Simulation summary

clean AlN(101̄0) surface, ordered monolayer of the amine C10H6F17N (R-NH2 → RNH2*, R = 1H,1H,2H,2H-perfluorodecyl) by r2SCAN+rVV10 on rev-vdW-DF2 geometries (remark: not checked against measurements; a small difference, which magnifies errors; at one density or more, protons moved, so the layer isn't quite the equation's product) -> reaction energy per additional molecule as coverage goes from 2.16 to 2.59 nm⁻² (negative if favourable) -3.3 eV, reaction energy per additional molecule as coverage goes from 2.59 to 3.24 nm⁻² (negative if favourable) -3.2 eV
Si0.5Ge0.5(100)-(2×1), with one F on each dimer atom, etch step H(g) → H (on the site's neighbour Si), with the surface's Ge-Si parted (the first reaction of H• near the Si-Si back bond of (*GeF)(*Si)2SiF), near the site: one Si that starts bonded to Si at 2.35, Ge at 2.40, Ge at 2.40 and Ge at 2.40 Å, 1.22 nm² cell by r2SCAN+rVV10 (remark: its k-points omit Γ, so the gap may be too wide; one random arrangement of the alloy) -> calculated Eg of the thin slab before reaction, surface states included 1.41 eV, calculated electronic band gap of the product-adsorbed thin slab, with surface states included 0.50 eV
borophosphosilicate glass with a 3:2:14 molar ratio of boron to phosphorus to silicon (model composition Si₂₈B₆P₄O₇₅), reaction P=O + H2 → P(H)-OH of one molecule with one P=O bond, P=O site (1.45 Å, chosen for a low product energy): attacked P bonded to 4 O, the O of the double bond to 1 P by r2SCAN+rVV10 (remark: this method missed its lab check on reaction energies; the glass is a bond-switching model) -> reaction energy ΔE referenced to the isolated molecule and the bare glass, negative if favorable 0.29 eV
GaP, N–S complex (N_P–S_P), charge +1, atom: S with 4 Ga at 2.43 to 2.52 Å, part of the defect by r2SCAN ΔSCF (remark: such values missed their lab check, which had only other elements; one k-point can split like atoms by about 0.3 eV) -> S 2p core-level binding energy shift relative to substitutional S on the P site in charge state +1 -0.09 eV, S 2p BE shift due to initial-state effects, relative to the S-on-P defect at q = +1 -0.08 eV, final-state relaxation contribution to the S 2p BE shift (reference: S on the P sublattice at charge +1) -0.01 eV
bare monoclinic HfO2(-111), one impact of a neutral 25 eV F atom, incident along the normal, on a line that passes 0.80 Å from O 1.2 Å below the top and 1.59 Å from Hf 1.2 Å below the top, slab at 0 K by r2SCAN molecular dynamics (remark: one trajectory, not a mean) -> total kinetic energy of the atoms remaining at the end of the 310 fs trajectory 10.14 eV, end-of-run PE gain (after 310 fs) 7.58 eV, time-integrated power lost through damping to the surrounding solid at the end of the 310 fs trajectory 7.28 eV
a free-standing (010) film of 6 cation layers cut from antipolar orthorhombic (Pbca) ZrO2, indexed on a 10.1 × 5.3 × 5.1 Å cell, with 2 HF taken up on each face per 51 Å² cell by r2SCAN+rVV10 (remark: the same calculation in HSE06 missed its lab check; sensitive to the arrangement of H; the k-mesh can miss a band edge) -> bulk-referenced ionization potential (average of the two surfaces) 7.80 eV
gas-phase insertion reaction of SiF₂ with SiCl(CH₃)₃ giving CH₃SiCl(CH₃)SiF₂CH₃ by ωB97M-V//ωB97X-D3(BJ) -> enthalpy change from reactants to products at 298 K -110.5 kJ/mol, ΔG_rxn (100 °C, 1 bar) -54.3 kJ/mol, ΔG_rxn (200 °C, 1 bar) -38.3 kJ/mol, ΔG_rxn (300 °C, 1 bar) -22.5 kJ/mol, ΔG_rxn (400 °C, 1 bar) -6.6 kJ/mol
zirconium at the coincidence-lattice interface between Cu(111) and the Al-terminated (0001) face of wurtzite-structure AlN, substituting on the most open Cu site, one solute atom per 0.72 nm², matched at 13:9 surface cells, rotated by 13.9°, AlN strained by -2.2% and -2.2% by r2SCAN (remark: not checked against measurements; an idealized interface, with no sites tried inside the AlN) -> segregation energy relative to a substitutional site in bulk Cu (negative = favorable segregation) -0.07 eV
CuBe in Pm-3m, in shear on (110) along [1-11], other stresses relaxed by r2SCAN (remark: the structure may change to another form before the highest stress) -> lowest vibrational frequency of a small supercell strained 24.5% in shear (rigid translations removed, imaginary shown as negative) -0.74 THz
amorphous GaZnO_x (Ga/Zn = 1/5), Zn atom (neighbours O at 1.96, 1.97 and 2.22 Å; nearest metal Zn at 2.60 Å; 2.19 Å from the defect) with the most spin in its sphere at an O vacancy holding one H (charge 0; as H on metal; the missing O was bonded to 4 Zn; nearest metals Zn at 1.9 Å, Zn at 1.9 Å, Zn at 2.2 Å, Zn at 2.7 Å and Zn at 2.9 Å) by r2SCAN (remark: a learned potential made the glass; it may ionize in a larger cell; this form is never the stable one in HSE06) -> Ns↑ − Ns↓ in the atom's PAW sphere 0.073 electrons, p contribution to the atom's net spin in its projector augmented-wave (PAW) sphere 0.051 electrons, d contribution to the atomic spin moment inside the PAW sphere 0.008 electrons
the reactant complex of the gas-phase ligand exchange MoO(CH3)Cl3 + Al(CH3)3 → MoO(CH3)2Cl2 + Al(CH3)2Cl, singlet by ωB97X-D3(BJ) -> distance between the Al and Cl atoms that become bonded in the reaction 2.54 angstrom, Mayer bond order of the new Al–Cl bond made by the reaction 0.27
cubic diamond (carbon), substitutional Mn impurity, spin-polarized, total moment 2 μB at charge state +1 and 1 μB at charge state 0 by HISS (remark: this method missed its lab check) -> transition level ε(1+/0) measured from the VBM 1.62 eV, donor ionization energy (1+/0) 4.39 eV
layer-ordered wurtzite AlN with Y on 25% of cation sites, all in every second (0001) cation layer, mechanically free, Al₃₆Y₁₂N₄₈ cell, homogeneous polarity inversion along the layered hexagonal pathway by r2SCAN -> Psp (half the switching charge along c) 116.7 μC/cm2
aqueous-phase H₂O₂ oxidation of the Si-Si bond in a Si(OH)₃-Si(SiH₃)(GeH₃)₂ cluster representing SiGe, 3 additional explicit water molecules, 1 M etchant, stepwise oxidation by r2SCAN-D4/SMD//B3LYP-D4 (remark: this method missed its lab check) -> G(reactant complex) − G(separated reactants) at 25 °C 6.8 kJ/mol, first transition-state free energy with respect to infinitely separated reactants (silicon–oxygen bond formation and hydrogen transfer, 25 °C) 55.5 kJ/mol, ΔG of the adduct intermediate with respect to the separate reactants at 25 °C 53.7 kJ/mol, Gibbs energy at 25 °C of the 2nd TS (forming bond Si–O, breaking bonds Si–Si and O–O, 2 hydrogen transfers) minus that of the separated reactants 50.6 kJ/mol, product-complex free energy at 25 °C, referenced to the free reactants -499.7 kJ/mol
GaInO₄Zn in P2/m, no. 10, Hf–vacancy complex (Hf_In–V_Ga), with an ordered cation distribution, In sublattice site surrounded by 6 O at 2.19 Å on average, net spin moment 2 μB when the charge is 0 and 1 μB when it is -1 by DD-r2SCAN + one-dimensional multiphonon theory with HSE06 coupling (remark: one charge is never the lowest (negative U); from an extrapolated curve; such values missed their lab check badly, and real capture can be far faster) -> direct multiphonon electron capture cross-section at 300 K, charge state 0 4.5e-18 cm²
O vacancy near the nitrided SiO₂/4H-SiC interface (polar faces), 0.4 Å into the amorphous SiO2 from interface 1, the Si face, (0001), of 4H-SiC against nitrided SiO2, total charge 0, reaction: Si-Si + NH3 → Si-NH2 + H-Si by r2SCAN + transition-state theory with a kT/h prefactor (remark: one path at one site in one model; an end point may not be fully relaxed; may include a change elsewhere in the stack; not checked against measurements) -> log10 of the ZPE-corrected reverse rate constant in s⁻¹ at 125 °C -4.4, log10 of the ZPE-corrected reverse rate constant in s⁻¹ at 400 °C 2.9
CdMg₃Te₄ in P4̄3m, no. 215, Co in an interstitial position (Coᵢ), atomically ordered alloy by r2SCAN+rVV10 with HSE06 band edges (remark: a lower state may be missing; such peaks were too low in GaN) -> emission peak energy for radiative electron capture in charge state +2 1.79 eV
gaseous Ni(CO)2(thf), name: dicarbonyl(tetrahydrofuran)nickel by G0W0@ωB97X-D3(BJ)//ωB97X-D3(BJ) (remark: not checked against measurements) -> IE of occupied level 13, numbered from the top with degenerate levels merged 15.7 eV, IE of occupied level 14, numbered from the top with degenerate levels merged 15.8 eV, IE of occupied level 15, numbered from the top with degenerate levels merged 17.7 eV, IE of occupied level 16, numbered from the top with degenerate levels merged 17.9 eV, IE of occupied level 17, numbered from the top with degenerate levels merged 18.0 eV, IE of occupied level 18, numbered from the top with degenerate levels merged 18.2 eV
near-interface interstitial H atom in the Al₂SiO₅-on-GaN(0001) stack, a-Al₂SiO₅/GaN(0001̄) (N face) interface 2, 3.3 Å into the a-Al₂SiO₅, 1 O bonded at q = +1, 2 Al bonded at q = -1 by HSE06 (remark: one site in one model; includes a wider rearrangement of the stack; not converged with the cell's size; this method missed its lab check) -> trap energy ET − EV for the +1/-1 transition, with respect to the GaN valence band 2.97 eV, conduction band minimum of GaN minus the (+1/-1) charge transition level 0.24 eV, (+1/-1) charge transition level above the VBM of amorphous Al₂SiO₅ 3.87 eV, E_CBM(a-Al₂SiO₅) − ε(+1/-1) 1.85 eV
Ru₂Si in Pnma, no. 62, freestanding 0.7 nm thick membrane with (100) surface orientation, made, 16 atomic layers thick, Ru surface and Si subsurface layers on each side, 0.18 Å apart before relaxation by PBEsol on rescaled r2SCAN geometries (remark: functionals differ widely on its moments) -> g(EF), electronic density of states per atom at the Fermi level 1.01 states/(eV atom)
manganese-doped InAs (F-43m) with a dopant concentration of 5.6×10²⁰ atoms/cm³ (3.12% of the indium replaced), periodic doping, neutral charge state, lattice vectors held at pristine r2SCAN+rVV10 values, SOC off by TASK on r2SCAN geometries (remark: the same calculation in HSE06 missed its lab check) -> upward shift of the absorption onset energy 0.280 eV, optical effective mass of the valence-band holes 0.488 m₀, unscreened plasma energy ħω_p 1.25 eV
amorphous InGaZnO_x (In/Ga/Zn molar ratio 5/1/3), O atom (bonded to 3 In; 3.08 Å from the defect) at an O vacancy holding two H (charge +2; as one H on metal and a hydroxyl; the missing O was bonded to 2 In and 2 Zn; nearest metals In at 1.9 Å, Zn at 2.1 Å, Zn at 2.2 Å, In at 2.6 Å and Zn at 3.7 Å) by r2SCAN (remark: not checked against measurements; a learned potential made the glass; without the cell's charged background, about 0.2 eV higher per unit of positive charge; with the core hole its sign may differ) -> initial-state O 1s core-level binding energy shift relative to the O average in the defect-free film -0.28 eV, initial-state O 1s core-level shift (CLS) from the same atom's binding energy in the pristine structure 0.07 eV
β-Si3N4(0001) with 6.0 OH and 6.0 NH per nm², band of the torsion of CH3 bonded to N (mixed with the skeletal bend at Hf bonded to three N and O; 3 modes per cell) at the reacting site after the step O-H* + Hf(NMe2)4 → O-Hf(NMe2)3* + HNMe2, 1.5 nm² cell by PBEsol (remark: such values missed their lab check in r2SCAN+rVV10; the product may have lower forms; less sure, as it couples to atoms that were held) -> intensity-weighted centroid of the harmonic frequencies 303 cm^-1
silicon (100) surface (2×1) whose dimers each carry one hydrogen atom and one OH group, with all the groups on the same side of the row, N atom (in a molecule with no bond to the surface; bonded to 2 C) of intact adsorbed 1,2,4-triazole, areal coverage of 0.85 per square nanometer by HSE06 ΔSCF on r2SCAN+rVV10 geometries (remark: not checked against measurements; the surface is metastable, as it has a lower form) -> core-level N 1s binding-energy shift (relative to N bonded to 2 C in gaseous triazole) -1.23 eV